{"compound": "C6 Si5 Sn1", "space_group": "Cm, No. 8", "method": "r2SCAN", "directional harmonic mean hole mass ⟨1/m_h*⟩⁻¹ [m_0]": 0.734}